Simulation summary

Crystal; Case; Functional; Remark; Core-level C 1s binding energy (from the vacuum level of the adsorbate-free surface, calibrated to one measured line) [eV]
dehydrated amorphous SiO2 surface exposing strained silicon atoms and bearing 1.4 free OH groups per square nanometer; "C atom (bonded to 3 H and Si; C-Si 1.85 Å) of intact adsorbed SiMe2(NMe2)2, surface coverage 0.69 nm⁻²"; HSE06 ΔSCF on r2SCAN+rVV10 geometries; "its lab check passed, but had no case like this; one small patch, and a learned potential made the glass; the surface is metastable, as it has a lower form"; 290.79